Computed values

Q: What does r2SCAN give for SrCoRuP2 [I-4m2]?
A: The average Sr Bader charge is 1.44 e, the average Co Bader charge is 0.14 e, the average Ru Bader charge is -0.16 e and the average P Bader charge is -0.71 e.

Task: estimate the r2SCAN result for orthorhombic CaSbO2At [Cmcm].
Answer: distance to the convex hull 0.0 meV per atom, density ρ 6.25 g/cm^3 and DFT+SOC formation energy -1.882 eV per atom